La2AuSn2 (C2/m), 197Au Mössbauer spectrum by r2SCAN -> Au quadrupole splitting 1.14 mm/s, main component Vzz of the EFG tensor at Au 10.7 ×10²¹ V/m², EFG asymmetry parameter η at the Au site 0.13
Mn2C (P-31m) by r²SCAN + spin-orbit coupling -> mL(Mn) with spins along the c direction 0.013 Bohr magnetons, orbital moment μL of Mn with magnetisation parallel to [1 −1 0] 0.012 Bohr magnetons
Mg₂Ru₅B₄ (Pbam) by r2SCAN -> minimum Drude plasma frequency over polarization directions 2.44 eV
Cs₃NaV₂Cl₉ (C2/m) by HSE06 -> largest magnitude of the magnetisation integrated over one V-centred atomic sphere 2.37 Bohr magnetons
Ti₄AuC₂ (Cmcm) by r2SCAN -> main component Vzz of the EFG tensor at Au 25.7 ×10²¹ V/m², EFG asymmetry parameter η at the Au site 0.57, Au quadrupolar coupling magnitude 341 MHz, max. NQR freq. (Au) 179 MHz
YbPo (Fm-3m), p-type conduction by HSE06 + spin-orbit coupling -> Seebeck coefficient at 600 K and a carrier concentration of 1e+20 cm⁻³ 106 μV/K, Seebeck coefficient at 600 K and a carrier concentration of 1e+21 cm⁻³ 23 μV/K
Sc₃TaCo₄ (Pmmm) by r²SCAN + spin-orbit coupling -> magnetocrystalline anisotropy constant 0.70 MJ/m³, magnetocrystalline energy 0.13 meV per magnetic atom, μ₀H_a 8.0 T, magnetic hardness parameter √(K/(μ₀M_s²)) 4.25, theoretical maximum energy product 10 kJ/m³
Fe₂Ni₃ (C2/m) by r²SCAN + spin-orbit coupling -> Fe orbital moment for magnetization along [1 0 0.30] 0.065 Bohr magnetons, μ_orb of Fe (spins ∥ b) 0.055 Bohr magnetons
RhAs₂ (P2₁/c) by r2SCAN -> polaron mass for electrons 0.37 m_0
Co₃CrS₄ (Cm) by r2SCAN -> main component Vzz of the EFG tensor at Cr 1.24 ×10²¹ V/m², EFG asymmetry parameter η at the Cr site 0.96, Cr quadrupolar coupling magnitude 4.51 MHz, max. NQR freq. (Cr) 2.58 MHz
V₃Co₂Pt₂ (Cmmm) by r2SCAN -> magnetization M 0.03 Bohr magnetons per atom
HgCd₃S₄ (Pmn2₁) by r²SCAN+rVV10 -> main component Vzz of the EFG tensor at Hg 0.37 ×10²¹ V/m², EFG asymmetry parameter η at the Hg site 0.14, Hg quadrupolar coupling magnitude 3.45 MHz, max. NQR freq. (Hg) 1.73 MHz
Cd₄ZnO₅ (R3m) by HSE06 + spin-orbit coupling -> 600 K conductivity-to-relaxation-time ratio (undoped) 0.00022 ×10¹⁸ per Ω m s, 900 K conductivity-to-relaxation-time ratio (undoped) 0.012 ×10¹⁸ per Ω m s
InGeIrO₆ (P-31c) by r²SCAN shifted to the HSE06 gap -> refractive index perpendicular to the c axis at 589 nm 0.16, nc(589 nm) 1.08
Ba₂Au₃Sn₄Bi (P-4m2) by r2SCAN -> modulus of rigidity (G) 14.5 GPa, modulus of elasticity in tension 40.2 GPa, universal anisotropy index A^U 0.26
La₂Rh₃IrGe₄ (P-4m2) by r2SCAN -> Ir quadrupolar coupling magnitude 132 MHz, max. NQR freq. (Ir) 66.1 MHz
AgMg₂InSe₄ (I-42m) by r²SCAN+rVV10 and r²SCAN -> polaron mass for holes 1.3 m_0
SrLuAuSe3 (P21/m) by r²SCAN+rVV10 -> main component Vzz of the EFG tensor at Au 16.6 ×10²¹ V/m², EFG asymmetry parameter η at the Au site 0.03, Au quadrupolar coupling magnitude 219 MHz, max. NQR freq. (Au) 110 MHz
CoNiPt (P2₁/m) by r2SCAN -> main component Vzz of the EFG tensor at Co 1.03 ×10²¹ V/m², EFG asymmetry parameter η at the Co site 0.83, max. NQR freq. (Co) 2.07 MHz, EFG asymmetry parameter η at the Ni site 0.21
NaPtO(SO4) (C2/c) by r²SCAN shifted to the HSE06 gap -> static refractive index n(0) 2.78, 589 nm refractive index 1.37
Ba2Te3O10 (C2/m) by r2SCAN -> bandgap pressure coefficient αP -172 meV/GPa
Rb2KF6 (Amm2) by r2SCAN -> magnetization M 0.00 Bohr magnetons per atom
Na₃NpF₈ (I4/mmm) by r2SCAN -> V/N 13.0 Å3/atom
KNbO₃/BaTiO₃ interface, (001) orientation, at the in-plane lattice constant of SrTiO₃ by a dielectric-dependent hybrid + spin-orbit coupling (remark: the hole barrier from the first layer into the second missed its lab check) -> valence band offset ΔEv (positive if lower in BaTiO₃) -0.230 eV